First-principles data

Task: estimate the DFT-r2SCAN result for the (0 1 0) face of Co4IrRu [Amm2, #38] (5.2 Å film).
Answer: work function 4.59 eV

Q: What does DFT-HSE06 give for Zn4Cd2STe5 [Cm, #8]?
A: The volume is 29.3 Å³/atom.

Task: estimate the DFT-HSE06 result for the (1 1 0) face of Al2ScLa [P4/mmm, #123] (12.5 Å film).
Answer: density of states within about 0.2 eV of the Fermi level 0.480 states/eV per atom

Task: estimate the DFT-r2SCAN result for the (0 1 0) face of Ti2Hf3C5 [Immm, #71] (9.0 Å film).
Answer: work function 4.11 eV

Task: estimate the DFT-PBEsol result for BaSrCa4P4 [C2/m] (remark: doubtful: it relaxed to a cell whose proportions differ from the given one's by over 8%).
Answer: formation energy -1.14 eV/atom

Q: What does HISS give for Ni4Ti7La [Cm, #8] (close pair) (remark: doubtful: it includes the strain energy of another functional's geometry)?
A: The interaction energy of the pair (negative for attraction) is -2.235 eV.

Q: What does PET-OMAD-S (machine-learned potential) give for the (0 1 0) face of ScSbTe [Pnma, #62] (8.1 Å film)?
A: The surface energy is 0.81 J/m2.

Task: estimate the r2SCAN+SOC result for niobium-site zirconium (12-fold site) in Nb5Se4 [I4/m, #87] (1 in 15).
Answer: density of states within about 0.4 eV of the Fermi level 0.527 states/eV per atom

Task: estimate the DFT-PBEsol result for a neutral N vacancy in Mg2Zr4CN [P-3m1] (32-atom cell, from the pure elements).
Answer: formation energy 4.19 eV

Q: What does DFT-r2SCAN give for antimony-site bismuth in MnBa3Sb2O9 [P-3m1, #164] (1 in 4) (remark: doubtful)?
A: The substitution energy is 1.35 eV.

Q: What does PBEsol+DMFT give for barium-site strontium in NiPdBaO4 [Imma, #74] (1 in 4)?
A: The largest lasting moment of a d shell in the paramagnet is 1.872 μB and the largest instantaneous moment of a d shell is 1.913 μB.

Task: estimate the r2SCAN+D3(BJ) result for neutral interstitial fluorine in Ba2H3I [P-3m1, #164] (24-atom cell).
Answer: net spin moment of the cell 1 μB and largest spin moment on one atom 0.320 μB

Task: estimate the DFT-PBEsol result for the (1 0 0) face of NbTi [P4/nmm, #129] (13.0 Å film).
Answer: surface energy 2.17 J/m2

Q: What does M06-SX give for a neutral oxygen-site vacancy (next to 1 Hf and 2 Ti) in TiHf2GeO8 [P2/m, #10] (24-atom cell)?
A: The theoretical widest gap near the Fermi level is 2.869 eV, the theoretical gap between filled and empty levels is 0.926 eV, the net spin moment of the cell is 2 μB and the largest spin moment on one atom is 0.625 μB.

Q: What does DFT-r2SCAN give for AlIn3P3Sb [Cm, #8]?
A: The lattice constant a is 15.55 Å, the lattice constant b is 4.226 Å and the lattice constant c is 7.276 Å.

Task: estimate the DFT-HSE06 result for the (1 0 0) face of lead dioxide [I4/m, #87] (11.2 Å film).
Answer: electron affinity 7.28 eV

Task: estimate the r2SCAN+rVV10 result for the (11-20) face of ZnNiCaSr [R3m, #160] (4.2 Å film).
Answer: surface energy 0.75 J/m2

Task: estimate the DFT-PBEsol result for the (1 0 0) face of CaNaClBr2 [Cmcm, #63] (6.2 Å film).
Answer: electron affinity 1.92 eV

Q: What does DFT-PBEsol give for the (1 0 0) face of Al2ZnW [I-4m2, #119] (9.2 Å film)?
A: The surface energy is 2.43 J/m2.

Task: estimate the MACE-MPA-0 (machine-learned potential) result for a neutral Pt-on-Ni antisite in Pt3NiCuAl3 [R3] (32-atom cell, from the pure elements).
Answer: formation energy -0.87 eV

Task: estimate the DFT (LDA) result for neutral antisite tin on the selenium sublattice (7-fold site) in Sn2SrCs2Se4 [C2/m, #12] (27-atom cell).
Answer: net spin moment of the cell 1.928 μB and largest spin moment on one atom 0.376 μB

Q: What does DFT-r2SCAN give for the (0 0 1) face of Sc4O5 [I4/m, #87] (8.6 Å film)?
A: The work function is 1.58 eV.

Task: estimate the DFT-HSE06 result for In substituting for Al (next to 6 Al and 6 Cu) in NiCu2Al2 [R3m] (1 in 14).
Answer: density of states within about 0.4 eV of the Fermi level 0.323 states/eV per atom

Task: estimate the DFT-HSE06 result for a neutral barium-site vacancy in SnAlBaH [P3m1, #156] (36-atom cell) (remark: doubtful: the moment doesn't fit the electron count, so bands are partly filled on this k-mesh).
Answer: theoretical widest gap near the Fermi level 0.848 eV, theoretical gap between filled and empty levels 0.000 eV, net spin moment of the cell 1.5 μB and largest spin moment on one atom 0.166 μB

Q: What does SevenNet-l3i5+D3(BJ) (machine-learned potential) give for CuScBaTe3 [P21/m, #11]?
A: The bulk modulus is 33 GPa.

Task: estimate the DFT-PBEsol result for the (11-20) surface of TiNbCAs [P-6m2] (6.5 Å film).
Answer: surface energy 2.50 J/m2

Task: estimate the r2SCAN+D3(BJ)-ATM result for nitrogen-site boron (site 2 of 4) in W4NbCN4 [P3m1, #156] (1 in 16).
Answer: density of states within about 0.4 eV of the Fermi level 0.355 states/eV per atom

Task: estimate the DFT-HSE06 result for the (10-10) face of Hf6GeAs2 [P-62m, #189] (18.7 Å film).
Answer: density of states within about 0.2 eV of the Fermi level 0.416 states/eV per atom

Task: estimate the PBEsol+DMFT result for antimony-site vanadium (3-fold site) in stibnite antimony trisulfide [Pnma, #62] (1 in 16).
Answer: largest lasting moment of a d shell in the paramagnet 2.118 μB and largest instantaneous moment of a d shell 2.410 μB

Task: estimate the DFT (LDA) result for indium-site tin in InCu4 [C2/c, #15] (1 in 6).
Answer: density of states within about 0.4 eV of the Fermi level 0.291 states/eV per atom

Task: estimate the DFT-PBEsol result for neutral antisite phosphorus on the aluminum sublattice (site 5 of 6) in Al6GaPAs6 [R3m, #160] (42-atom cell, from the pure elements).
Answer: formation energy 2.60 eV

Task: estimate the PBEsol+DMFT result for magnesium-site rhodium in antifluorite dimagnesium carbide (6.25% Rh).
Answer: largest lasting moment of a d shell in the paramagnet 0.083 μB and largest instantaneous moment of a d shell 1.079 μB